Calculated properties

Formula & Functional & Remark & Inverse interfacial capacitance density in the optical limit [m²/F] & Interface contribution to EOT (frozen ions) [Å] \\
\hline
cubic SrF2(110)/ML MoSe2 stack & r2SCAN+rVV10 & an idealized interface; this method failed its lab check & 9.4 & 3.2 \\